First-principles data

* Re6C3N in P-6m2: DFT (r2SCAN) formation enthalpy -0.02 eV atom⁻¹
* Hf5TiC6 in P-3m1: DFT (r2SCAN) formation enthalpy -1.04 eV atom⁻¹
* ordered Ba0.5Ca1.5La3Sc2Mg3Ge5H3 in P4mm: DFT (r2SCAN) formation enthalpy -0.75 eV atom⁻¹
* Ba3TiO5 in P4/ncc: r2SCAN+U formation enthalpy -3.21 eV atom⁻¹
* Cu16Al15AsTe16S16 in P1, spin-restricted: B3LYP formation enthalpy -0.76 eV atom⁻¹
* CaZn4S5 in P213: r2SCAN+rVV10 formation enthalpy -1.18 eV atom⁻¹
* Co4IrPd4 in Cmcm: DFT (r2SCAN) formation enthalpy 0.05 eV atom⁻¹
* Nb2Se in P4/nmm: r2SCAN+rVV10 formation enthalpy -0.63 eV atom⁻¹
* spinel MgRh2O4 in Fd-3m, no spin: DFT (r2SCAN) formation enthalpy -1.50 eV atom⁻¹
* CuScHf2N4 in P63/mmc: DFT (r2SCAN) formation enthalpy -1.62 eV atom⁻¹
* Pb19Ti6RuO14I36 in P3: DFT (r2SCAN) formation enthalpy -1.34 eV atom⁻¹
* Chevrel-phase Mo3Se4: DFT (r2SCAN) formation enthalpy -0.60 eV atom⁻¹
* BaMg2Bi2 in P3m1: r2SCAN+rVV10 formation enthalpy -0.50 eV atom⁻¹
* CaB2C2 in I4/mcm: DFT (r2SCAN) formation enthalpy -0.43 eV atom⁻¹
* Ga5V5O20·H2O in P1: DFT (r2SCAN) formation enthalpy -2.17 eV atom⁻¹
* B6AsN4 in P-3: DFT (r2SCAN) formation enthalpy -0.92 eV atom⁻¹
* Ti2OsO6 in Pmma: DFT (r2SCAN) formation enthalpy -2.54 eV atom⁻¹
* KCuZnTiSe3S in P1: DFT (r2SCAN) formation enthalpy -1.08 eV atom⁻¹
* VMnFeSi in F-43m: DFT (r2SCAN) formation enthalpy -0.41 eV atom⁻¹
* Sc2Zr2GeS8 in P21/c: DFT (r2SCAN) formation enthalpy -1.66 eV atom⁻¹
* CsAu4Sb12 in Im-3: DFT (r2SCAN) formation enthalpy -0.08 eV atom⁻¹
* ZrTe2 in P-3m1: DFT (r2SCAN) formation enthalpy -0.95 eV atom⁻¹
* CsHf4O7N in P42/m: DFT (r2SCAN) formation enthalpy -3.28 eV atom⁻¹
* LaY5HgN6 in P4/nmm: DFT (r2SCAN) formation enthalpy -1.72 eV atom⁻¹
* ordered Ge0.125Si0.875 in P-43m: r2SCAN+rVV10 formation enthalpy 0.00 eV atom⁻¹
* ordered Zr0.75Ti0.25C in C2/m: DFT (r2SCAN) formation enthalpy -0.94 eV atom⁻¹
* ordered CuSe0.5S0.5 in R3m: DFT (r2SCAN) formation enthalpy -0.14 eV atom⁻¹
* InRhO3 in Pnma: DFT (r2SCAN) formation enthalpy -1.33 eV atom⁻¹
* ordered TiCuGe0.5Si0.5 in I4mm: DFT (r2SCAN) formation enthalpy -0.52 eV atom⁻¹
* CsAsSe6 in Pmn21: r2SCAN+rVV10 formation enthalpy -0.31 eV atom⁻¹
* Ca4IrIn in P-1: DFT (r2SCAN) formation enthalpy -0.44 eV atom⁻¹
* Lu2Fe3O7 in Pnnm: DFT (r2SCAN) formation enthalpy -2.53 eV atom⁻¹